Q: What does r2SCAN on r2SCAN+rVV10 geometries give for 2H-MoSe$_2$:Br (P63/mmc, [Br] = 3.2×10²⁰ cm⁻³, 1% of Se sites) (bulk layered crystal, periodic array of neutral dopants, at the undoped r2SCAN+rVV10 lattice, no spin-orbit coupling) (remark: not checked against measurements)?
A: The projection of the CBM state onto Br is 1.8 % and the CB edge exchange splitting (minority spin minus majority spin) is 0.023 eV.